TaNb2N3 (space group P-6m2), -1% uniaxial strain along [11-20] by MACE-MPA-0 (machine-learned potential) => E_strained − E_unstrained 1.785 meV/atom, tension-positive uniaxial stress -5.225 GPa
tetragonal Hf2CS2 (space group I4/mmm, #139) by r2SCAN+D3(BJ) (remark: doubtful) => DOS within ~0.2 eV of EF 0.047 states/eV per atom
AgGaTe2 (space group I-42d) by PBEsol => calculated band gap 0.3 eV [experiment: band gap 1.32 eV (chalcopyrite, 300 K)]
Bi2S3, nanosheet, constrained to the Bi2Se3 lattice by PBEsol (remark: doubtful) => hole effective mass (harmonic mean over directions) 0.773 m_0